Relaxed structures from a DFT study of SiH2CH3 adsorbed on Co/Si-terminated CoSi(100) precovered with 3.4 CO per nm²

They can include metastable forms and reference structures, such as a clean host or a free molecule. Learned potentials proposed many of the starting structures, and made any amorphous part.

A slab (C5Co48H5O4Si49), relaxed in rev-vdW-DF2 with the first 48 atoms held:
111
Lattice="12.4992 0 0 -3.1248 9.3744 0 0 0 25" pbc="T T F"
Co 0 2.219 6
Co 6.25 2.219 6
Co 3.125 5.344 6
Co 9.374 5.344 6
Co 0 8.469 6
Co 6.25 8.469 6
Si 0.983 0 6.055
Si 7.232 0 6.055
Si 4.107 3.125 6.055
Si 10.357 3.125 6.055
Si 0.983 6.25 6.055
Si 7.232 6.25 6.055
Si 4.687 0.58 6.874
Si 10.937 0.58 6.874
Co 2.468 1.562 6.929
Co 8.718 1.562 6.929
Si 1.562 3.704 6.874
Si 7.812 3.704 6.874
Co -0.657 4.687 6.929
Co 5.593 4.687 6.929
Si -1.562 6.829 6.874
Si 4.687 6.829 6.874
Co 2.468 7.812 6.929
Co 8.718 7.812 6.929
Co 4.687 2.468 8.21
Co 10.937 2.468 8.21
Co 1.562 5.593 8.21
Co 7.812 5.593 8.21
Co -1.562 8.718 8.21
Co 4.687 8.718 8.21
Si 0.58 1.562 8.264
Si 6.829 1.562 8.264
Si 3.704 4.687 8.264
Si 9.954 4.687 8.264
Si 0.58 7.812 8.264
Si 6.829 7.812 8.264
Co 5.344 0 9.139
Co 11.594 0 9.139
Si 3.125 0.983 9.084
Si 9.374 0.983 9.084
Co 2.219 3.125 9.139
Co 8.469 3.125 9.139
Si 0 4.107 9.084
Si 6.25 4.107 9.084
Co -0.906 6.25 9.139
Co 5.344 6.25 9.139
Si 3.125 7.232 9.084
Si 9.374 7.232 9.084
Co 0.013 2.217 10.415
Co 6.26 2.2 10.422
Co 3.148 5.346 10.424
Co 9.385 5.353 10.422
Co 0.013 8.476 10.421
Co 6.241 8.47 10.444
Si 0.989 0.008 10.491
Si 4.11 3.122 10.482
Si 10.36 3.13 10.487
Si 0.987 6.26 10.479
Si 7.234 6.255 10.497
Si 4.108 9.365 10.526
Si 4.702 0.557 11.312
Si 10.952 0.568 11.296
Si 1.577 3.68 11.287
Si 7.821 3.705 11.289
Co -0.67 4.692 11.336
Co 5.61 4.659 11.285
Si -1.542 6.822 11.29
Si 4.705 6.834 11.302
Co 2.479 7.805 11.328
Co 8.712 7.82 11.346
Co 2.465 1.56 11.352
Co 8.717 1.56 11.354
Co 10.993 2.442 12.595
Co 4.723 2.466 12.598
Co 1.574 5.547 12.567
Co 7.855 5.586 12.62
Co -1.512 8.69 12.598
Si 6.827 1.579 12.809
Si 3.724 4.62 12.849
Co 4.763 8.738 12.785
Si 0.61 1.489 12.876
Si 9.981 4.633 12.852
Si 0.608 7.754 12.876
Si 6.872 7.75 12.886
Si 0.072 4 13.423
Si 6.302 4.064 13.429
Co 5.303 6.176 13.404
Si 3.161 7.057 13.375
Si 9.463 7.135 13.431
Si 3.225 0.884 13.453
Si 9.47 0.927 13.457
Co 8.5 3.037 13.529
Co 2.251 9.264 13.528
Co 2.241 2.996 13.562
Co -0.877 6.116 13.565
Co 8.502 9.242 13.573
Si 3.986 9.052 15.027
H 5.407 0.015 15.102
C 2.382 3.19 15.297
C 8.646 3.273 15.261
C -0.748 6.267 15.307
C 8.531 9.338 15.32
H 7.577 0.942 15.683
H 3.784 6.782 16.184
O 2.487 3.343 16.439
O 8.772 3.482 16.391
C 4.263 7.753 16.371
O 11.67 0.041 16.474
O -0.646 6.39 16.452
H 5.345 7.587 16.498
H 3.874 8.159 17.319

A slab (C5Co48H5O4Si49), relaxed in rev-vdW-DF2 with the first 48 atoms held:
111
Lattice="12.4992 0 0 -3.1248 9.3744 0 0 0 25" pbc="T T F"
Co 0 2.219 6
Co 6.25 2.219 6
Co 3.125 5.344 6
Co 9.374 5.344 6
Co 0 8.469 6
Co 6.25 8.469 6
Si 0.983 0 6.055
Si 7.232 0 6.055
Si 4.107 3.125 6.055
Si 10.357 3.125 6.055
Si 0.983 6.25 6.055
Si 7.232 6.25 6.055
Si 4.687 0.58 6.874
Si 10.937 0.58 6.874
Co 2.468 1.562 6.929
Co 8.718 1.562 6.929
Si 1.562 3.704 6.874
Si 7.812 3.704 6.874
Co -0.657 4.687 6.929
Co 5.593 4.687 6.929
Si -1.562 6.829 6.874
Si 4.687 6.829 6.874
Co 2.468 7.812 6.929
Co 8.718 7.812 6.929
Co 4.687 2.468 8.21
Co 10.937 2.468 8.21
Co 1.562 5.593 8.21
Co 7.812 5.593 8.21
Co -1.562 8.718 8.21
Co 4.687 8.718 8.21
Si 0.58 1.562 8.264
Si 6.829 1.562 8.264
Si 3.704 4.687 8.264
Si 9.954 4.687 8.264
Si 0.58 7.812 8.264
Si 6.829 7.812 8.264
Co 5.344 0 9.139
Co 11.594 0 9.139
Si 3.125 0.983 9.084
Si 9.374 0.983 9.084
Co 2.219 3.125 9.139
Co 8.469 3.125 9.139
Si 0 4.107 9.084
Si 6.25 4.107 9.084
Co -0.906 6.25 9.139
Co 5.344 6.25 9.139
Si 3.125 7.232 9.084
Si 9.374 7.232 9.084
Co 0.009 2.215 10.417
Co 6.266 2.212 10.416
Co 9.365 5.343 10.449
Co 3.146 5.351 10.428
Co 0.012 8.469 10.416
Co 6.26 8.466 10.43
Si 0.982 0.006 10.489
Si 7.238 0.006 10.504
Si 4.108 3.128 10.475
Si 10.361 3.121 10.487
Si 0.994 6.262 10.484
Si 7.232 6.251 10.514
Si 4.7 0.559 11.286
Si 10.946 0.562 11.303
Co 2.452 1.568 11.338
Co 8.71 1.581 11.349
Si 1.576 3.691 11.287
Si 7.82 3.717 11.3
Co -0.653 4.69 11.321
Co 5.623 4.667 11.282
Si -1.546 6.821 11.286
Si 4.699 6.821 11.303
Co 2.471 7.816 11.356
Co 8.705 7.802 11.373
Co 4.696 2.427 12.572
Co 10.98 2.437 12.607
Co 1.591 5.564 12.583
Co -1.518 8.693 12.593
Co 4.735 8.723 12.631
Si 10.019 4.6 12.804
Co 7.861 5.561 12.797
Si 0.598 1.491 12.873
Si 6.839 1.507 12.882
Si 3.707 4.64 12.854
Si 0.605 7.743 12.856
Si 6.845 7.772 12.899
Si 3.184 0.88 13.425
Si 0.075 4.003 13.421
Si 6.212 3.971 13.355
Co 5.312 6.159 13.405
Si 9.431 0.933 13.454
Co 8.443 3.062 13.543
Co -0.868 6.119 13.543
Si 3.216 7.136 13.467
Si 9.477 7.146 13.454
Co 2.235 2.998 13.558
Co 8.492 9.245 13.575
Co 2.218 9.259 13.561
Si 8.145 4.793 15.039
H 8.562 3.107 15.117
C 5.454 0.026 15.305
C 2.396 3.171 15.295
C -0.681 6.306 15.277
C 8.556 9.34 15.321
H 9.364 5.365 15.703
H 5.893 4.336 16.156
O 2.519 3.305 16.437
C 6.809 4.906 16.371
O -0.514 6.468 16.409
O 11.725 0.039 16.475
O 5.538 0.151 16.451
H 6.528 5.961 16.521
H 7.236 4.532 17.315

A slab (C5Co48H5O4Si49), relaxed in rev-vdW-DF2 with the first 48 atoms held:
111
Lattice="12.4992 0 0 -3.1248 9.3744 0 0 0 25" pbc="T T F"
Co 0 2.219 6
Co 6.25 2.219 6
Co 3.125 5.344 6
Co 9.374 5.344 6
Co 0 8.469 6
Co 6.25 8.469 6
Si 0.983 0 6.055
Si 7.232 0 6.055
Si 4.107 3.125 6.055
Si 10.357 3.125 6.055
Si 0.983 6.25 6.055
Si 7.232 6.25 6.055
Si 4.687 0.58 6.874
Si 10.937 0.58 6.874
Co 2.468 1.562 6.929
Co 8.718 1.562 6.929
Si 1.562 3.704 6.874
Si 7.812 3.704 6.874
Co -0.657 4.687 6.929
Co 5.593 4.687 6.929
Si -1.562 6.829 6.874
Si 4.687 6.829 6.874
Co 2.468 7.812 6.929
Co 8.718 7.812 6.929
Co 4.687 2.468 8.21
Co 10.937 2.468 8.21
Co 1.562 5.593 8.21
Co 7.812 5.593 8.21
Co -1.562 8.718 8.21
Co 4.687 8.718 8.21
Si 0.58 1.562 8.264
Si 6.829 1.562 8.264
Si 3.704 4.687 8.264
Si 9.954 4.687 8.264
Si 0.58 7.812 8.264
Si 6.829 7.812 8.264
Co 5.344 0 9.139
Co 11.594 0 9.139
Si 3.125 0.983 9.084
Si 9.374 0.983 9.084
Co 2.219 3.125 9.139
Co 8.469 3.125 9.139
Si 0 4.107 9.084
Si 6.25 4.107 9.084
Co -0.906 6.25 9.139
Co 5.344 6.25 9.139
Si 3.125 7.232 9.084
Si 9.374 7.232 9.084
Co 0.01 2.218 10.424
Co 6.257 2.222 10.422
Co 3.139 5.348 10.42
Co 9.393 5.346 10.418
Co -0.004 8.455 10.437
Co 6.261 8.474 10.421
Si 7.237 0.008 10.49
Si 4.111 3.126 10.498
Si 10.359 3.138 10.48
Si 0.985 6.258 10.5
Si 7.237 6.259 10.483
Si -2.14 9.356 10.509
Si 4.703 0.565 11.302
Si 10.946 0.559 11.303
Co 2.487 1.516 11.306
Si 1.582 3.702 11.275
Si 7.824 3.686 11.289
Co -0.654 4.698 11.337
Co 5.583 4.692 11.349
Si -1.544 6.837 11.311
Si 4.708 6.819 11.292
Co 2.467 7.817 11.341
Co 8.731 7.808 11.329
Co 8.705 1.564 11.35
Co 4.737 2.446 12.624
Co 10.95 2.463 12.579
Co 1.623 5.593 12.615
Co 7.843 5.556 12.581
Co 4.742 8.692 12.598
Si 0.568 1.575 12.743
Si 9.965 4.608 12.847
Co -1.498 8.719 12.76
Si 6.857 1.484 12.886
Si 3.742 4.633 12.908
Si 0.612 7.743 12.897
Si 6.863 7.761 12.87
Si 3.209 0.926 13.429
Si 9.471 0.884 13.446
Co 2.199 3.057 13.369
Si 0.097 4.011 13.423
Si 6.328 4.006 13.433
Si 3.224 7.135 13.428
Si 9.407 7.086 13.398
Co 8.509 9.278 13.521
Co 8.486 2.991 13.571
Co -0.914 6.11 13.553
Co 5.388 6.126 13.566
Co 2.254 9.223 13.567
Si -2.275 9.233 15.023
H 11.61 0.067 15.081
C 8.608 3.149 15.313
C -0.748 5.982 15.298
C 5.498 6.272 15.308
C 2.245 9.339 15.313
H 1.278 2.291 15.693
H -2.121 8.056 15.929
C 1.358 1.293 16.153
O -0.611 5.866 16.44
O 5.348 0.059 16.466
H 2.389 1.152 16.515
O 8.704 3.275 16.458
O 5.582 6.392 16.455
H 0.689 1.258 17.029

A slab (C5Co48H5O4Si49), relaxed in rev-vdW-DF2 with the first 48 atoms held:
111
Lattice="12.4992 0 0 -3.1248 9.3744 0 0 0 25" pbc="T T F"
Co 0 2.219 6
Co 6.25 2.219 6
Co 3.125 5.344 6
Co 9.374 5.344 6
Co 0 8.469 6
Co 6.25 8.469 6
Si 0.983 0 6.055
Si 7.232 0 6.055
Si 4.107 3.125 6.055
Si 10.357 3.125 6.055
Si 0.983 6.25 6.055
Si 7.232 6.25 6.055
Si 4.687 0.58 6.874
Si 10.937 0.58 6.874
Co 2.468 1.562 6.929
Co 8.718 1.562 6.929
Si 1.562 3.704 6.874
Si 7.812 3.704 6.874
Co -0.657 4.687 6.929
Co 5.593 4.687 6.929
Si -1.562 6.829 6.874
Si 4.687 6.829 6.874
Co 2.468 7.812 6.929
Co 8.718 7.812 6.929
Co 4.687 2.468 8.21
Co 10.937 2.468 8.21
Co 1.562 5.593 8.21
Co 7.812 5.593 8.21
Co -1.562 8.718 8.21
Co 4.687 8.718 8.21
Si 0.58 1.562 8.264
Si 6.829 1.562 8.264
Si 3.704 4.687 8.264
Si 9.954 4.687 8.264
Si 0.58 7.812 8.264
Si 6.829 7.812 8.264
Co 5.344 0 9.139
Co 11.594 0 9.139
Si 3.125 0.983 9.084
Si 9.374 0.983 9.084
Co 2.219 3.125 9.139
Co 8.469 3.125 9.139
Si 0 4.107 9.084
Si 6.25 4.107 9.084
Co -0.906 6.25 9.139
Co 5.344 6.25 9.139
Si 3.125 7.232 9.084
Si 9.374 7.232 9.084
Co 0.013 2.217 10.415
Co 6.26 2.2 10.422
Co 3.148 5.346 10.424
Co 9.385 5.353 10.422
Co 0.013 8.476 10.421
Co 6.241 8.47 10.444
Si 0.989 0.008 10.491
Si 4.11 3.122 10.482
Si 10.36 3.13 10.487
Si 0.987 6.26 10.479
Si 7.234 6.255 10.497
Si 4.108 9.365 10.526
Si 4.702 0.557 11.312
Si 10.953 0.568 11.296
Si 1.577 3.68 11.287
Si 7.821 3.705 11.289
Co -0.67 4.692 11.336
Co 5.61 4.66 11.285
Si -1.541 6.822 11.29
Si 4.705 6.834 11.302
Co 2.48 7.805 11.329
Co 8.712 7.82 11.346
Co 2.466 1.56 11.352
Co 8.717 1.56 11.354
Co 10.993 2.442 12.595
Co 4.723 2.466 12.598
Co 1.574 5.547 12.567
Co 7.855 5.586 12.62
Co -1.512 8.69 12.598
Si 6.826 1.58 12.809
Si 3.724 4.62 12.85
Co 4.763 8.739 12.784
Si 0.61 1.489 12.875
Si 9.981 4.633 12.851
Si 0.608 7.754 12.877
Si 6.872 7.75 12.886
Si 0.073 4 13.423
Si 6.302 4.064 13.429
Co 5.303 6.177 13.404
Si 3.161 7.058 13.377
Si 9.464 7.135 13.43
Si 3.225 0.884 13.453
Si 9.47 0.928 13.457
Co 8.5 3.037 13.529
Co 2.252 9.264 13.529
Co 2.241 2.996 13.562
Co -0.877 6.116 13.565
Co 8.503 9.242 13.573
Si 3.988 9.056 15.026
H 5.409 0.014 15.103
C 2.382 3.187 15.298
C 8.646 3.275 15.26
C -0.751 6.264 15.308
C 8.533 9.339 15.32
H 7.575 0.948 15.682
H 3.808 6.784 16.189
O 2.486 3.338 16.439
O 8.772 3.486 16.39
C 4.274 7.762 16.374
O 11.674 0.044 16.474
O -0.651 6.385 16.453
H 5.358 7.61 16.505
H 3.879 8.166 17.32

A slab (C5Co48H5O4Si49), relaxed in rev-vdW-DF2 with the first 48 atoms held:
111
Lattice="12.4992 0 0 -3.1248 9.3744 0 0 0 25" pbc="T T F"
Co 0 2.219 6
Co 6.25 2.219 6
Co 3.125 5.344 6
Co 9.374 5.344 6
Co 0 8.469 6
Co 6.25 8.469 6
Si 0.983 0 6.055
Si 7.232 0 6.055
Si 4.107 3.125 6.055
Si 10.357 3.125 6.055
Si 0.983 6.25 6.055
Si 7.232 6.25 6.055
Si 4.687 0.58 6.874
Si 10.937 0.58 6.874
Co 2.468 1.562 6.929
Co 8.718 1.562 6.929
Si 1.562 3.704 6.874
Si 7.812 3.704 6.874
Co -0.657 4.687 6.929
Co 5.593 4.687 6.929
Si -1.562 6.829 6.874
Si 4.687 6.829 6.874
Co 2.468 7.812 6.929
Co 8.718 7.812 6.929
Co 4.687 2.468 8.21
Co 10.937 2.468 8.21
Co 1.562 5.593 8.21
Co 7.812 5.593 8.21
Co -1.562 8.718 8.21
Co 4.687 8.718 8.21
Si 0.58 1.562 8.264
Si 6.829 1.562 8.264
Si 3.704 4.687 8.264
Si 9.954 4.687 8.264
Si 0.58 7.812 8.264
Si 6.829 7.812 8.264
Co 5.344 0 9.139
Co 11.594 0 9.139
Si 3.125 0.983 9.084
Si 9.374 0.983 9.084
Co 2.219 3.125 9.139
Co 8.469 3.125 9.139
Si 0 4.107 9.084
Si 6.25 4.107 9.084
Co -0.906 6.25 9.139
Co 5.344 6.25 9.139
Si 3.125 7.232 9.084
Si 9.374 7.232 9.084
Co 0.014 2.235 10.419
Co 6.27 2.23 10.422
Co 3.136 5.349 10.418
Co 9.392 5.348 10.426
Co 0.013 8.467 10.418
Co 6.258 8.458 10.41
Si 0.984 0.008 10.481
Si 4.113 3.138 10.486
Si 10.364 3.132 10.499
Si 0.981 6.243 10.509
Si 7.235 6.254 10.494
Si 4.11 9.373 10.486
Si 4.71 0.564 11.286
Si 10.938 0.564 11.298
Co 8.73 1.53 11.293
Co 2.466 1.561 11.327
Si 1.578 3.684 11.314
Si 7.827 3.686 11.303
Si -1.547 6.819 11.308
Si 4.7 6.815 11.296
Co 2.462 7.815 11.345
Co 8.707 7.824 11.336
Co -0.647 4.671 11.405
Co 5.588 4.689 11.356
Co 4.74 2.437 12.576
Co 10.98 2.427 12.592
Co 1.591 5.541 12.615
Co 7.851 5.595 12.6
Co -1.52 8.734 12.582
Co 4.729 8.694 12.596
Si 9.975 4.647 12.844
Si 0.594 1.509 12.864
Si 6.863 1.51 12.862
Si 3.726 4.613 12.872
Si 0.596 7.742 12.871
Si 6.842 7.765 12.876
Si 3.227 0.863 13.407
Si 9.43 0.931 13.443
Co 8.456 3.052 13.415
Si 3.187 7.119 13.431
Si 9.448 7.169 13.435
Co 2.306 2.948 13.544
Si 6.356 4.013 13.466
Co -0.958 6.228 13.517
Si 0.095 3.95 13.594
Co 5.354 6.128 13.557
Co 2.251 9.243 13.555
Co 8.487 9.247 13.565
H -0.896 6.597 15.062
C 5.499 0.028 15.296
C 11.716 0.04 15.304
C 2.427 3.035 15.287
C 5.46 6.253 15.304
Si -0.633 5.002 15.526
H 9.581 4.048 15.828
O 5.582 0.146 16.443
O 11.796 0.176 16.45
O 2.53 3.092 16.437
H 0.519 5.295 16.432
C 10.373 4.42 16.499
O 5.541 6.36 16.452
H 9.956 5.244 17.099
H 10.662 3.607 17.181
